Calculated properties

monoclinic CsLu6S11Sb (space group Pm, No. 6), gap: HSE06, wavelength: 589, thickness: 500 by an independent-particle absorption spectrum (r2SCAN+rVV10, shifted to HSE06's gap) => calculated optical absorption edge minus bandgap 0.09 eV, polarization-dependent absorption edge shift 0.47 eV, optical absorption coefficient α at 589 nm 0.00 per μm, maximum theoretical power conversion efficiency (PCE) of a solar absorber layer 500 nm thick 16.0 %, n(589 nm) 2.73, birefringence (λ = 589 nm) 0.078
CsCl-type CsI (space group Pm-3m) by DD-RSH-CAM with spin-orbit coupling => calculated DD-RSH-CAM direct–fundamental gap difference Eg,dir − Eg 0.00 eV
cubic MgPt2Sc (space group Fm-3m, No. 225) by r2SCAN => D_calc 11.45 g/cc, E_compound − E_competing phases 13 meV per atom, cohesive energy Ec 5.40 eV/atom, density of states at the Fermi level 0.48 per eV per atom
tetragonal KNi2SeTe (space group P4/mmm, No. 123) by r2SCAN => atomic volume 22.0 Å^3/atom
monoclinic Co3Li7O10 (space group C2/m, No. 12) by r2SCAN+U => magnetization M 0.00 μB per atom
orthorhombic BeNi8Si4Th (space group Ima2, No. 46) by r2SCAN => magnetization M 0.00 μB per atom
orthorhombic SbOF (antimony(III) oxide fluoride) (space group C222, No. 21) by PBE => D_calc 5.92 g/cc, E_compound − E_competing phases 124 meV per atom, cohesive energy Ec 3.98 eV/atom
Be2Si (space group Fm-3m) by HSEsol => calculated E_gap 0.00 eV